DFT results

Q: What does r2SCAN give for tetragonal Ca2RhN2 (I4/mmm)?
A: The Rh 4d electron count per atom (filled states) is 7.8, the Rh 4d-band center vs. E_F (occupied states) is -2.91 eV, the N 2p electron count per atom (filled states) is 4.4 and the N 2p-band center vs. E_F (occupied states) is -2.99 eV.